First-principles data

Q: What does AM05 give for tetragonal CdMnZr2 [P4/mmm, #123] (at 7.5 GPa)?
A: The density of states within about 0.2 eV of the Fermi level is 0.843 states/eV per atom and the mean Fermi velocity is 3.193 10⁵ m/s.

Q: What does AM05 give for CaLaFe4Si4 [P4/mmm]?
A: The density of states within about 0.2 eV of the Fermi level is 0.770 states/eV per atom.